DFT results

Calculations on rutile TiO2 with 2 Al for Ti and 1 O vacancy in 16 formula units (lowest arrangement found, (110) film clamped to the lattice of MoO2, space group P1, the ideal rutile cell's axes a ≤ b) with PBEsol (remark: not checked against measurements; the rutile cell can't hold a distortion that may lower it; functionals disagree on whether it's polar; for one orientation of the dopants; the cell is polar, so this may be a frozen ferroelectric's response; undoped rutile TiO2 comes out much too soft; includes local shifts around the defects) yield an ionic polarisation using formal charges of 8.0 μC/cm2.
With LDA, we obtain for TiO2:Dy,F (rutile, 1 Dy_Ti + 1 F_O in 8 f.u.) (most stable of the configurations tested, unstressed, monoclinic Cm, axes as in ideal rutile with a ≤ b) (remark: not checked against measurements; the cell is polar, so this may be a frozen ferroelectric's response; its symmetry isn't settled; undoped rutile TiO2 comes out much too soft; includes local shifts around the defects) an ionic polarisation using formal charges of 11.1 μC/cm2.
With PBEsol, we obtain for perovskite SrTiO3 ((111) film at +2% biaxial strain, space group Cc, pseudocubic axes a ≤ b ≤ c) (remark: not checked against measurements; functionals give different space groups; the cell is polar, so this may be a frozen ferroelectric's response; omits the quantum motion that keeps real SrTiO3 non-polar) an ionic polarisation using formal charges of 22.6 μC/cm2.
Calculations on nonstoichiometric perovskite SrTiO3 missing 1 Sr and 1 O per 4-formula-unit supercell (lowest-energy configuration found, zero stress, space group P1, pseudocubic axes with a ≤ b ≤ c) with r²SCAN+rVV10 (remark: not checked against measurements; functionals disagree on whether it's polar; the cell is polar, so this may be a frozen ferroelectric's response; omits the quantum motion that keeps real SrTiO3 non-polar; includes local shifts around the defects) yield an ionic polarisation using formal charges of 25.0 μC/cm2.
Calculations on perovskite NaNbO3 (stress-free, space group R3c, pseudocubic axes a ≤ b ≤ c) with PBEsol (remark: not checked against measurements; functionals give different space groups; the cell is polar, so this may be a frozen ferroelectric's response) yield an ionic polarisation using formal charges of 35.2 μC/cm2.
Calculations on a (111)-oriented SrTiO3/CaTiO3 perovskite superlattice (2/2 cation-layer repeat, stress σ = 0, SG P1, axes apc ≤ bpc ≤ cpc) with PBEsol (remark: not checked against measurements; functionals disagree on whether it's polar; the cell is polar, so this may be a frozen ferroelectric's response; omits the quantum motion that keeps real SrTiO3 non-polar) yield an ionic polarisation using formal charges of 7.4 μC/cm2.
Calculations on TiO2:Sr,F (rutile, 1 Sr_Ti + 2 F_O in 16 f.u.) (space group P1, lowest-energy configuration sampled, fully relaxed at zero pressure, a ≤ b in the parent rutile frame) with LDA (remark: not checked against measurements; the rutile cell can't hold a distortion that may lower it; the cell is polar, so this may be a frozen ferroelectric's response; undoped rutile TiO2 comes out much too soft; includes local shifts around the defects) yield an ionic polarisation using formal charges of 6.9 μC/cm2.
Calculations on Ba-doped SrTiO3 perovskite (1 Ba replacing Sr per 4 f.u.) ((001) film clamped to the lattice of LaNiO3, space group Cmm2, pseudocubic axes a ≤ b) with PBEsol (remark: not checked against measurements; for one orientation of the dopants; the cell is polar, so this may be a frozen ferroelectric's response; omits the quantum motion that keeps real SrTiO3 non-polar; includes local shifts around the defects) yield an ionic polarisation using formal charges of 27.8 μC/cm2.
Calculations on perovskite SrTiO3 with 3 Zr for Ti in 8 formula units (one quasi-random cell, stress-free, space group P1, pseudocubic axes a ≤ b ≤ c) with r²SCAN+rVV10 (remark: not checked against measurements; the cell is polar, so this may be a frozen ferroelectric's response; omits the quantum motion that keeps real SrTiO3 non-polar; includes local shifts around the defects) yield an ionic polarisation using formal charges of 13.1 μC/cm2.
With r²SCAN+rVV10, we obtain for BaTiO3 (perovskite) (coherent (001) layer, biaxial misfit strain um = +3%, Amm2 phase, pseudo-cubic axes ordered a ≤ b) (remark: not checked against measurements; the cell is polar, so this may be a frozen ferroelectric's response) an ionic polarisation using formal charges of 32.3 μC/cm2.
Calculations on Zr-doped SrTiO3 perovskite (1 Zr replacing Ti per 4 f.u.) (stress-free, space group P1, pseudocubic axes a ≤ b ≤ c) with LDA (remark: not checked against measurements; the cell is polar, so this may be a frozen ferroelectric's response; omits the quantum motion that keeps real SrTiO3 non-polar; includes local shifts around the defects) yield an ionic polarisation using formal charges of 9.9 μC/cm2.
With r²SCAN+rVV10, we obtain for Hf-doped SrTiO3 perovskite (1 Hf replacing Ti per 4 f.u.) (pseudomorphic (110) layer, equibiaxial strain -2%, crystal symmetry P1, pseudocubic axis convention a ≤ b) (remark: not checked against measurements; for one orientation of the dopants; the cell is polar, so this may be a frozen ferroelectric's response; omits the quantum motion that keeps real SrTiO3 non-polar; includes local shifts around the defects) an ionic polarisation using formal charges of 8.2 μC/cm2.
Calculations on the 8-formula-unit perovskite BaTiO3 cell containing 2 Al in place of Ti and 1 vacant O site (most favorable arrangement found, cell and ions relaxed, space group P4mm, referred to pseudo-cubic axes a ≤ b ≤ c) with PBEsol (remark: not checked against measurements; the cell is polar, so this may be a frozen ferroelectric's response; includes local shifts around the defects) yield an ionic polarisation using formal charges of 15.7 μC/cm2.
Calculations on layered perovskite Sr3Ti2O7 (Ruddlesden-Popper) with 1 K in place of Sr and 1 Ta in place of Ti for every 2 formula units (lowest arrangement found, stress-free, space group Amm2, the ideal Ruddlesden-Popper cell's axes a ≤ b) with r²SCAN+rVV10 (remark: not checked against measurements; the cell is polar, so this may be a frozen ferroelectric's response; includes local shifts around the defects) yield an ionic polarisation using formal charges of 3.2 μC/cm2.
With LDA, we obtain for rutile-type TiO2 ((100) film at +2% biaxial strain, space group Pnn2, the ideal rutile cell's axes) (remark: not checked against measurements; functionals disagree on how polar it is; the cell is polar, so this may be a frozen ferroelectric's response; undoped rutile TiO2 comes out much too soft) an ionic polarisation using formal charges of 9.0 μC/cm2.
With LDA, we obtain for a (101) superlattice of rutile TiO2 and SiO2 (1 and 3 cation planes in turn, stress-free, space group P21, the ideal rutile cell's axes) (remark: not checked against measurements; functionals disagree on how polar it is; the cell is polar, so this may be a frozen ferroelectric's response; undoped rutile TiO2 comes out much too soft) an ionic polarisation using formal charges of 8.2 μC/cm2.